Task: estimate the r2SCAN+rVV10 result for Ti3Ta2NbFe3Ru3 (#35).
Answer: V/N 14.4 Å3/atom

Q: What does TPSSh give for SnO2 (C2/m)?
A: The calculated bandgap energy is 2.79 eV.
Experimentally, SnO2 (P42/mnm) has a band gap of 3.6 eV (bulk).

Q: What does hybrid DFT (HSE06) give for CdZn3Se3Te (Cm) (-1.5% uniaxial strain along [001])?
A: The calculated lowest direct bandgap is 1.348 eV, the strain energy per atom is 1.088 meV atom⁻¹ and the σ (uniaxial, tension positive) is -0.892 GPa.

Q: What does PET-OMAD-S (machine-learned potential) give for CsRbY2Se4 (P-6m2)?
A: The lowest Γ-point phonon frequency excluding acoustic modes (imaginary reported as negative) is 36.22 cm⁻¹, the mean κ_lat (T = 300 K) is 2.554 W/m·K, the κ_lat ⊥ c at 300 K is 3.126 W/m·K, the lattice contribution to the c-axis thermal conductivity at 300 K is 1.408 W/m·K and the κ_l,avg (300 K, no isotope scattering) is 2.571 W/m·K.

Task: estimate the DFT (r2SCAN) result for AlGa3N3P (#8).
Answer: V/N 13.2 Å3/atom

Q: What does DFT (r2SCAN) give for Co2ZnSn (#225)?
A: The unit-cell edge length a is 5.955 Å, the mass density is 9.497 g/cm³, the mean nearest-neighbour (NN) spacing is 2.579 Å, the distance from cobalt to the closest atom in its first coordination shell is 2.579 Å and the largest Co–ligand distance in the first coordination shell is 2.579 Å.

Q: What does PET-OMat-S (machine-learned potential) give for La2Rh (Fm-3m) (remark: without LO-TO splitting)?
A: The top zone-centre optical mode is 92 cm⁻¹.

Q: What does hybrid DFT (HSE06) give for GeCu2O4 (#15) (under uniaxial strain of +2.4% in the [100] direction)?
A: The V/N is 10.9 Å3/atom.

Task: estimate the DFT (r2SCAN) result for Cs4H3Br (#47) (remark: doubtful).
Answer: harmonic average of the effective mass of holes over crystal directions 0.998 m₀

Q: What does DFT (PBEsol) give for InGaAl2N4 (#111) (under 10 GPa pressure)?
A: The lowest Γ-point phonon frequency excluding acoustic modes (imaginary reported as negative) is 151.2 cm⁻¹, the mean κ_lat (T = 300 K) is 103.2 W/m·K, the κ_lat ⊥ c at 300 K is 111.6 W/m·K, the lattice contribution to the c-axis thermal conductivity at 300 K is 86.44 W/m·K and the κ_l,avg (300 K, no isotope scattering) is 106.2 W/m·K.

Q: What does DFT-LDA give for GaAl2P2Sb (Imm2)?
A: The calculated bandgap energy is 0.66 eV.

Q: What does DFT-LDA give for Ba2MgAu (#156) (remark: doubtful: it includes the strain energy of another functional's geometry)?
A: The heat of formation is -0.29 eV atom⁻¹.